DFT results

According to DFT (PBEsol), A15 triniobium aluminide (Pm3̄n) (pressurized to 4.5 GPa) has a mean atomic volume of 16.6 Å³ per atom.

At the HSE06 hybrid DFT level, Ag6 Ge2 O7 (P2₁) shows a computed electronic band gap of 1.21 eV.

At the OFR2 level, Hg5 Se5 Te1 Zn1 (P3) (biaxially strained by +1% in the (0001) plane) shows an elastic strain energy of 1.298 meV/atom and an average in-plane stress (tensile positive) of 0.798 GPa.

At the LAK level, Al3 Ni1 Pt2 (Ibam) shows an enthalpy of formation of -0.69 eV per atom.

According to PET-OMat-S (machine-learned potential), Mo4 Ru1 Ti1 (C2/m) has a bulk modulus B0 of 223 GPa.

According to vdW-DF2, Al3 Ga5 N1 Sb7 (Pmm2) (remark: doubtful: it includes the strain energy of another functional's geometry) has an enthalpy of formation of -0.08 eV per atom.

At the MACE-MPA-0 (machine-learned potential) level, Co2 Pd1 Si2 (P4/mbm) shows a G_Hill of 67.82 GPa, a polycrystalline Young's modulus (Hill) of 182.5 GPa, a second-order elastic constant C11 of 285.6 GPa, a second-order elastic constant C12 of 172.9 GPa, a second-order elastic constant C13 of 134.3 GPa and a second-order elastic constant C33 of 321.5 GPa.

At the r2SCAN meta-GGA level, Sb4 Ta3 (I4/mmm) shows a mean atomic volume of 20.8 Å³ per atom.

According to PBEsol+SOC, RuNi6Cu (P4/mmm) has a net spin moment of 0.17 μB/atom.

According to DFT (PBEsol), Mo3 Nb1 Ta2 (I4/mmm) (biaxially strained by -0.75% in the (001) plane) has a mean atomic volume of 16.2 Å³ per atom.

According to DFT (PBEsol), Co1 In12 Ni1 (I4/mmm) (biaxially strained by +0.75% in the (110) plane) has a mean atomic volume of 22.8 Å³ per atom.

According to r²SCAN+rVV10, VNi (Pm-3m) has a near-Fermi-level density of states (DOS, window half-width ≈ 0.2 eV) of 1.146 states/eV per atom, a Fermi-surface average of vF of 2.957 10⁵ m/s, a spin polarization ratio near the Fermi energy of 7.45 % and a maximum atom-resolved spin moment of 1.568 μ_B.

At the rev-vdW-DF2 level, GeSb2S4 (R3m) (-0.8% biaxial strain in the (0001) plane) shows a computed electronic band gap of 0.18 eV.

According to DFT (PBEsol), BaPbMo2O8 (I-4) has a directionally averaged hole effective mass (harmonic mean) of 2.469 m_e.

At the TASK level, Sn13C (I-4m2) shows a near-Fermi-level density of states (DOS, window half-width ≈ 0.4 eV) of 0.156 states/eV per atom.

At the HSE06 hybrid DFT level, Mn3FeHg2Al2 (Fmmm) (remark: doubtful) shows an enthalpy of formation of -0.02 eV per atom.

According to HSE06 hybrid DFT, Co4 Sn1 Zn3 (I4/mmm) has a lowest zone-center optical phonon frequency (negative if imaginary) of 144.7 cm^-1.

At the r2SCAN meta-GGA level, Ca2 Fe1 P2 Ru3 Si2 (C2) shows a lattice constant a of 5.740 Å, a cell length b of 9.674 Å, a lattice constant c of 5.741 Å, a density ρ of 5.806 g cm⁻³ and an average nearest-neighbor distance ⟨dNN⟩ of 2.448 Å.

At the vdW-DF3-opt2 level, Rb2GeBr2I2 (I4/mmm) shows a conduction-band effective mass of 0.21 m_e.

According to r2SCAN meta-GGA, MnGe4S5 (I4) (remark: not the ground state) has a mean atomic volume of 20.7 Å³ per atom.

According to DFT (PBEsol), Mg2 N1 Sc6 (Fm3̄m) has a mean atomic volume of 20.6 Å³ per atom.

According to DFT-LDA, H16 Na2 O12 S1 (P1̄) has a computed electronic band gap of 5.11 eV.

At the DFT (PBEsol) level, Al3 Pt2 (P3̄m1) (+1.2% [0001] uniaxial strain) shows a lowest zone-center optical phonon frequency (negative if imaginary) of 109.8 cm^-1.

According to DFT (PBEsol), Ga4PAsSb2 (Cm) (+2.25% shear strain between [001] and [010]) has a computed electronic band gap of 0.00 eV.